Calculated properties

- hydroxylated tetragonal SrTiO3(001), SrO-ended, with 3.3 OH that bridge two Sr and 3.3 lattice OH per nm², surface O atom (bonded to 2 Ti and 4 Sr; 3.3 Å below the surface's top heavy atom; one of 12 alike): r²SCAN+rVV10 (remark: the real surface's full reconstruction is left out; the surface is metastable, as it has a lower form) shortest O-Ti bond distance 1.94 Å, longest O–Ti bond 2.02 Å, shortest O-Sr bond distance 2.53 Å, longest O–Sr bond 2.94 Å
- TiN(111) slab capped by a complete O plane in place of the next N plane, with one O–H bond per three capping O atoms, surface O atom (bonded to 3 Ti, and to Ga of the adsorbate; level with the adsorbate-free surface's top heavy atom) beside intact adsorbed GaMe3, surface concentration Γ = 1.08 nm⁻²: r²SCAN+rVV10 (remark: an idealized termination) shortest O-Ti bond distance 2.04 Å, longest O–Ti bond 2.05 Å, r(O_surf–Ga_ads) 2.12 Å
- fluorinated anatase TiO2(101), with 5.2 terminal F and 5.2 bridging F per nm², surface O atom (bonded to 3 Ti; 3.4 Å below the surface's top heavy atom; one of 6 alike): r²SCAN+rVV10 shortest O-Ti bond distance 1.88 Å, longest O–Ti bond 2.07 Å